Simulation summary

Crystal, Space group, Theory, Remark, κel at room temperature from the Wiedemann–Franz relation [W/m·K], Ratio of bulk modulus to shear modulus, Longitudinal wave speed cL [km/s], Transverse sound velocity [km/s], Average acoustic velocity [km/s], Debye temperature θD [K], Minimum phonon thermal conductivity [W/m·K]
ScMg3Ag4, "P4/mmm, No. 123", r2SCAN, "metallic, and in good metals electrons carry most of the heat", 67, 2.24, 4.38, 2.32, 2.59, 292, 0.72